r2SCAN+rVV10 with HSE06 band edges predicts that Fm-3m CoSi2(110) on Cmcm Ta3N5(001) (remark: this method failed a lab check: a barrier's change between two metals on one substrate) has an Ec − EF at the interface of 1.07 eV and an EF − Ev at the interface of 1.16 eV.